## Ta5Ru intermetallic in Cmmm, orthorhombic, uniaxial strain ∥ [100]: +4.5%
PET-OMat-S (machine-learned potential) results
remark: without LO-TO splitting
highest zone-center phonon frequency: 191 cm⁻¹